r2SCAN with HSE06 band edges gives BaAl2Sb2O7 (space group R32) an n-type doping limit (E_CBM − EF) of 0.67 eV. DFT (r2SCAN) predicts that the monoclinic GdNbO4(11-1) surface (outermost layer O, subsurface Gd, from the bulk band edges) has an ionization energy of 5.85 eV. r2SCAN with HSE06 band edges gives a phosphorus atom occupying a silicon lattice site (P_Si) in moissanite-6H (SiC) (2b site (1/3, 2/3, 0.83), under the growth conditions most favorable for the defect) (remark: further charges may be stable) a formation energy for EF in the middle of the band gap of 0.04 eV. r2SCAN with HSE06 band edges predicts that Se vacancy in Zn3BeSe4 (space group P-43m) has a (2+/0) defect level above the top of the valence band of 1.25 eV, a (2+/0) defect level below the bottom of the conduction band of 1.74 eV, a (0/2−) defect level above the top of the valence band of 2.54 eV and a (0/2−) defect level below the bottom of the conduction band of 0.45 eV. hybrid DFT (HSE06) predicts that a (-111)-oriented surface of NdCuW2O8 (neodymium copper tungsten oxide) (space group P-1) (outermost layer O, subsurface O and O, from the bulk band edges) (remark: 4f levels left out) has an ionization energy of 6.10 eV. r2SCAN+rVV10 predicts that AsTe (space group C2) has a layer exfoliation energy of 17.6 meV/Å², a layer exfoliation energy (ΔE_exf) of 97 meV per atom and a monolayer ionization potential of 5.22 eV. r2SCAN+rVV10 gives a (001)-oriented surface of Cs2WS4 (cesium tungsten sulfide) (space group Pnma) (outermost layer Cs, subsurface 2 S) an outward displacement of the outermost Cs atoms relative to the slab centre of 0.03 Å. r2SCAN+rVV10 gives the Ba3BAsS7(102) surface (space group Pnma) (outermost layer 2 S, subsurface Ba2S2) an E_surf of 0.43 J/m2. r2SCAN with HSE06 band edges predicts that a scandium self-interstitial (Sc_i) in Sc2W3O12 (scandium tungsten oxide) (space group Pbcn) (remark: further charges may be stable) has a full width at half maximum of the emission band at 300 K for hole capture at charge +2 of 0.81 eV. r2SCAN+rVV10 predicts that C16H12MnN2O4 (space group P-1) has a monolayer thickness between outermost atomic centers of 7.53 Å, a d_interlayer (bulk) of 7.13 Å and a shortest distance between atoms in adjacent layers of 2.16 Å. hybrid DFT (HSE06) gives copper at an interstitial site (Cu_i) in ReO3-type ScF3 a (2+/+) defect level above the top of the valence band of 3.69 eV, a (2+/+) defect level below the bottom of the conduction band of 5.11 eV, a (+/0) defect level above the top of the valence band of 7.25 eV, a (+/0) defect level below the bottom of the conduction band of 1.55 eV, a (0/−) defect level above the top of the valence band of 7.39 eV and a (0/−) defect level below the bottom of the conduction band of 1.40 eV. r2SCAN+rVV10 predicts that the Bi3AsSe3(10-1) surface (space group P21/m) (outermost layer half a layer of Bi, subsurface Se, half a layer of As, half a layer of Bi and Bi) has a calculated surface bandgap Eg of 0.57 eV. r2SCAN with HSE06 band edges gives a fluorine monovacancy (V_F) in Sb3O4F (space group P21/c) a zero-phonon energy for hole capture at a centre of charge 0 of 2.65 eV, a relaxation energy for hole capture in charge state 0 of 1.37 eV, an average phonon energy ⟨ħω⟩ for hole trapping at a defect of charge 0 of 40 meV, a classical activation energy for non-radiative capture of a hole by the defect with charge 0 of 0.30 eV, a photoluminescence peak energy for radiative recombination of a valence-band hole with the defect in charge state 0 of 1.28 eV and a full width at half maximum of the emission band at 300 K for hole capture at charge 0 of 0.69 eV. DFT (r2SCAN) predicts that a (102)-oriented surface of WO3 (tungsten oxide) (space group P21/c) (outermost layer O, subsurface O and W) has an E_surf of 0.53 J/m2. RPA+ on r2SCAN's orbitals predicts that Sc migration by the vacancy mechanism in La2O3 (hexagonal, on La's site, paired with a vacancy of La, charge -3) (remark: this method missed its lab check) has a migration barrier in the (0 0 1) plane of 1.96 eV. DFT (r2SCAN) gives the M-NdNbO4(11-1) surface (outermost layer O, subsurface Nd, from the bulk band edges) (remark: 4f levels left out) an ionization energy of 5.61 eV.